compound & symmetry & case & functional & result \\
\hline
trigonal Hf$_{2}$TiS$_{6}$ & P-3m1 & (0001) plane strained biaxially by -1% & r2SCAN+D3(BJ) & ΔE vs. the undeformed cell 2.415 meV per atom; mean in-plane stress σ$_{∥}$ (positive = tensile) -1.849 GPa \\
rhombohedral ordered In$_{0.25}$Al$_{0.75}$P$_{0.5}$Sb$_{0.5}$ & R3m & (0001) plane strained biaxially by +1.5% & r2SCAN+D4+SOC & ΔE vs. the undeformed cell 5.027 meV per atom; mean in-plane stress σ$_{∥}$ (positive = tensile) 2.033 GPa \\
rhombohedral ordered Mg$_{0.5}$Zn$_{0.5}$S & R3m & (0001) plane strained biaxially by -4.5% & PET-OMat-S (machine-learned potential) & ΔE vs. the undeformed cell 34.57 meV per atom; mean in-plane stress σ$_{∥}$ (positive = tensile) -5.996 GPa \\
BaSrAsI & R3m & -0.8% biaxial strain in the (11-20) plane & PBEsol & ΔE vs. the undeformed cell 0.949 meV per atom; mean in-plane stress σ$_{∥}$ (positive = tensile) -0.445 GPa \\
layered hexagonal MgMoN$_{2}$ & - & +1% axial strain in the [0001] direction & PET-OMat-S (machine-learned potential) & ΔE vs. the undeformed cell 1.367 meV per atom; uniaxial stress (tension positive) 4.369 GPa \\
wurtzite indium(III) phosphide & P6$_{3}$mc & +1% axial strain in the [1-100] direction & GFN1-xTB (tight binding) & ΔE vs. the undeformed cell 0.600 meV per atom; uniaxial stress (tension positive) 0.728 GPa \\
tetragonal ordered MgS$_{0.5}$Se$_{0.5}$ & P-4m2 & -1.2% axial strain in the [001] direction & PBEsol & ΔE vs. the undeformed cell 0.264 meV per atom; uniaxial stress (tension positive) -0.278 GPa \\
monoclinic Au$_{3}$Ag$_{2}$ & C2/m & (001) plane strained biaxially by -1.2% & SevenNet-l3i5 (machine-learned potential) & ΔE vs. the undeformed cell 1.331 meV per atom; mean in-plane stress σ$_{∥}$ (positive = tensile) -0.996 GPa \\
tetragonal Ga$_{2}$S$_{2}$Te & I4$_{1}$md & -1.5% axial strain in the [100] direction & WC & ΔE vs. the undeformed cell 1.062 meV per atom; uniaxial stress (tension positive) -0.796 GPa \\
orthorhombic Ga$_{6}$AlAsSb$_{6}$ & Imm2 & uniaxially strained by +1% along [100], zero transverse strain & PET-OMAD-S (machine-learned potential) & ΔE vs. the undeformed cell 0.806 meV per atom; uniaxial stress (tension positive) 0.918 GPa \\
tetragonal PbTiO3 & P4mm & +1.5% uniaxial strain along [110] & PBEsol & ΔE vs. the undeformed cell 1.410 meV per atom; uniaxial stress (tension positive) 2.413 GPa \\
B3 aluminium arsenide & - & shear strain of +3% between the [001] and [110] directions & r2SCAN & ΔE vs. the undeformed cell 3.741 meV per atom; τ 1.748 GPa \\
hexagonal dilithium peroxide & P6$_{3}$/mmc & (11-20) plane strained biaxially by -1% & BEEF-vdW & ΔE vs. the undeformed cell 1.161 meV per atom; mean in-plane stress σ$_{∥}$ (positive = tensile) -1.787 GPa \\
trigonal Ti$_{6}$N & P-31m & (0001) plane strained biaxially by +1.5%, remaining dimensions unchanged & PET-OMat-S (machine-learned potential) & ΔE vs. the undeformed cell 6.167 meV per atom; mean in-plane stress σ$_{∥}$ (positive = tensile) 4.098 GPa \\
rhombohedral In$_{7}$PAs$_{6}$ & R3m & -2% axial strain in the [11-20] direction & r2SCAN & ΔE vs. the undeformed cell 2.898 meV per atom; uniaxial stress (tension positive) -1.665 GPa \\
orthorhombic zinc silicon nitride & - & shear strain of +5.4% between the [001] and [100] directions & PBEsol & ΔE vs. the undeformed cell 8.838 meV per atom; τ 5.106 GPa \\